Simulation summary

optB88-vdW predicts that substitutional iridium on the ruthenium site in Sc-Ru-Pd compound Sc4RuPd3 (P4/mmm, No. 123) (1 of 4 replaced) (remark: doubtful: it includes the strain energy of another functional's geometry) has a substitution energy E_sub of -0.89 eV.
r2SCAN predicts that the thallium mercury indium bromide TlHgInBr6 (P312, No. 149) has a mh* (harmonic average over directions) of 0.824 m_e, a Hill-averaged shear modulus GH of 4.72 GPa, a polycrystalline Young's modulus (Hill) of 12.97 GPa, a C11 of 33.70 GPa, a C12 of 21.12 GPa and a C13 of 12.99 GPa.
r2SCAN gives substitutional antimony on the molybdenum site in titanium molybdenum nitride TiMoN (P4/nmm, No. 129) (1 of 8 replaced) a density of states within about 0.4 eV of the Fermi energy of 0.526 states/eV per atom.
r2SCAN gives substitutional lead on the thallium site in sodium thallium oxide NaTlO (Pmmn, No. 59) (1 of 8 replaced) (remark: doubtful: the moment doesn't fit the electron count, so bands are partly filled on this k-mesh) a total magnetization of the cell of 0.778 μB and a highest spin magnetic moment among all atomic sites of 0.048 μB.
r2SCAN predicts that the (100) face of Ta-Nb-Mo compound Ta2NbMo5 (I4/mmm, No. 139) (film thickness 4.5 Å) has a density of states within about 0.2 eV of the Fermi energy of 1.181 states/eV per atom.
PBEsol predicts that the (110) face of Sc-Zr-Rh compound Sc4ZrRh5 (P4/mmm, No. 123) (film thickness 9.1 Å) has an E_vac − EF of 4.08 eV.
HSE06 gives Ga20PbN9P12 (Cm) a calculated HOMO-LUMO energy gap ΔEHL of 0.000 eV.
PBEsol gives substitutional iron on the niobium site in a sheet of NbTe2 (niobium ditelluride) (1 of 12 replaced) a calculated HOMO-LUMO energy gap ΔEHL of 0.000 eV.
PBEsol predicts that the (11-20) face of zirconium cobalt phosphide ZrCo2P2 (P-3m1, No. 164) (film thickness 3.6 Å) has a density of states within about 0.2 eV of the Fermi energy of 1.178 states/eV per atom.
HSE12s predicts that the (100) face of LaPdGeP (P4/nmm, No. 129) (film thickness 12.5 Å) has an E_vac − EF of 3.74 eV.
r2SCAN gives the (010) face of GaAl4AsSb4 (Imm2, No. 44) (film thickness 10.7 Å) a calculated minimum direct energy gap of 1.125 eV.
PBEsol gives the (110) face of Fe-Co-Pt-Ni compound Fe2CoPtNi2 (P4mm, No. 99) (film thickness 5.5 Å) a magnetic moment per atom of 1.56 μ_B/atom.